When calcium silver palladium fluoride (CaAgPdF₆) in C2/c is calculated with DFT (r2SCAN), the largest spin moment within a sphere is 0.63 μB. We ran DFT (r2SCAN) on the Zr-Co-Zn compound Zr₂CoZn₃ in R3̄m and found that its states at the Fermi level is 0.44 per eV per atom. When the Mn-Rh compound Mn₃Rh in I4/mmm is calculated with DFT (r2SCAN), the bulk modulus is 121 GPa. We ran r2SCAN+rVV10 on barium gallium oxide (Ba₃GaO) in Pm3̄m and found that its magnetisation is 0.054 T and its spin polarisation at Fermi level is -38 %. We ran r2SCAN+U+rVV10 on calcium iron chloride (Ca₃FeCl₈) in C222 and found that its net magnetic moment is 0.33 μB/atom. When the Sr-Cu-Au compound Sr₄Cu₃Au in Pmm2 is calculated with DFT (r2SCAN), the states at the Fermi level per eV per atom of its element (Sr 4d) is 0.67, the states at the Fermi level per eV per atom of its element (Cu 3d) is 0.060 and the states at the Fermi level per eV per atom of its element (Au 5d) is 0.049. We ran r2SCAN+U+rVV10 shifted to the HSE06 gap on thallium tin vanadium chloride (TlSnVCl₆) in P312 and found that its refractive index at long wavelengths is 2.04, its electronic permittivity is 4.16, its refractive index at 589 nm is 1.52, its birefringence at long wavelengths is 0.192, its birefringence at 589 nm is 0.592 and its onset of direct absorption at 1 per μm is 1.76 eV. When strontium palladium antimonide (Sr₃Pd₄Sb₄) in Immm is calculated with r2SCAN+rVV10, the mean Bader charge (Sr) is 1.43 e, the mean Bader charge (Pd) is -0.71 e and the mean Bader charge (Sb) is -0.36 e.